DFT results

TiF2 adsorbed on Al-terminated γ-TiAl(110) precovered with 17.5 Al per nm², surface cell area 1.37 nm² by rev-vdW-DF2 → shortest Ti–Al bond length between adsorbate and surface 2.74 angstrom, shortest F–Al bond length between adsorbate and surface 1.84 angstrom, maximum Ti–F bond distance in the adsorbate 2.00 angstrom